Within PBEsol, the solute Ag on the (111) surface of Ni (Fm-3m) (unreconstructed, with the A step (close-packed, with a square microfacet), on the vicinal (557) surface with terraces 12.0 Å wide, one Ag per 7.3 Å of step, with Ag in place of a top-layer Ni atom in the terrace's middle) is found to have a magnetic moment on the Ag atom of 0.0 Bohr magnetons.